DFT results

At the r²SCAN level, interstitial Na in NaLa2SbO6 in P21/c shows a single-atom sodium binding energy in the host of -1.98 eV, an insertion voltage V$_{ins}$ (one Na atom added) of -1.98 V, a relaxation volume Ω$_{rel}$ of an interstitial sodium atom of 30.6 Å³ and a change in total cell magnetisation on addition of one sodium atom of 0.00 μB.